First-principles data

## hafnon (hafnium orthosilicate), vacancy–Ti defect pair (VSi–TiHf)
DFT (r2SCAN) results
remark: Ti_Hf–v_Si can rearrange into a lower defect
metastable transition level above valence band (-1/-2): 2.20 eV
metastable transition level above valence band (-2/-3): 1.69 eV

## zinc telluride, Cl–Al defect pair (ClTe–AlZn)
DFT (r2SCAN) results
remark: Al_Zn–Cl_Te can rearrange into a lower defect
metastable transition level above valence band (+2/+1): 1.37 eV

## monoclinic hafnium dioxide, La–F defect pair (LaHf–FO)
hybrid DFT (HSE06) results
metastable transition level above valence band (0/-1): 5.63 eV
metastable transition level below conduction band (0/-1): 0.06 eV
metastable transition level above valence band (-1/-2): 5.51 eV
metastable transition level below conduction band (-1/-2): 0.18 eV

## cubic Y2O3 (space group Ia-3), Si on Y's site next to Si on Y's site
hybrid DFT (HSE06) results
remark: the host may rearrange around Si_Y–Si_Y(0)
metastable transition level above valence band (+1/0): 4.20 eV
metastable transition level below conduction band (+1/0): 1.45 eV
metastable transition level above valence band (0/-1): 5.10 eV
metastable transition level below conduction band (0/-1): 0.56 eV

## argutite (germanium oxide), H–N defect pair (H_{i}–N_{O})
hybrid DFT (HSE06) results
remark: N_O–H_i(+4) may not be converged
metastable transition level above valence band (+5/+4): 0.07 eV
metastable transition level below conduction band (+5/+4): 3.67 eV
metastable transition level above valence band (+4/+3): 0.42 eV
metastable transition level below conduction band (+4/+3): 3.32 eV

## hexagonal boron nitride, N–Al defect pair (NB–AlB)
DFT (r2SCAN) results
metastable transition level above valence band (0/-1): 4.48 eV

## 4H-silicon carbide (space group P6_3mc), F–Al defect pair (F_{i}–Al_{Si})
hybrid DFT (HSE06) results
metastable transition level above valence band (0/-1): 2.19 eV
metastable transition level below conduction band (0/-1): 0.95 eV
metastable transition level above valence band (-1/-2): 1.09 eV
metastable transition level below conduction band (-1/-2): 2.05 eV

## aluminum nitride, S–O defect pair (SN–ON)
hybrid DFT (HSE06) results
metastable transition level above valence band (+2/+1): 4.30 eV
metastable transition level below conduction band (+2/+1): 1.29 eV
metastable transition level above valence band (+1/0): 4.29 eV
metastable transition level below conduction band (+1/0): 1.31 eV